Computed values

formula; space group; case; theory; workfunction [eV]
Ni4GeSi; Pmn21; (100) surface, 3.7 Å film; DFT (PBEsol); 4.82